{"compound": "tetragonal Al8NiCoRh6", "space_group": "I4/mmm, tetragonal", "method": "SCAN", "remark": "doubtful: it includes the strain energy of another functional's geometry", "formation energy per atom [eV per atom]": -1.15}
{"compound": "orthorhombic Al3Pt", "space_group": "Pnma, orthorhombic", "method": "AM05", "remark": "doubtful: it includes the strain energy of another functional's geometry", "formation energy per atom [eV per atom]": -0.58}